Computed values

1. Pt6ZnBi [P4/mmm]: r²SCAN ρ × λ (worst axis) 23.5 ×10⁻¹⁶ Ω m²
2. SrSc2Pd9 [R-3m]: r²SCAN ρ × λ (worst axis) 24.7 ×10⁻¹⁶ Ω m²